{"formula": "rhodium silicide RhSi", "sg": "Pnma", "case": "freestanding [010]-oriented nanowire, 1.06 nm in diameter,, 20 atoms per unit cell, composition Rh10Si10, competing magnetic state with local moments up to 0.13 μ_B summing to 0.43 μ_B", "xc": "r²SCAN", "remark": "partly reconstructed from the ideal cut", "energy difference E − ENM per 20-atom cell [eV]": -0.002}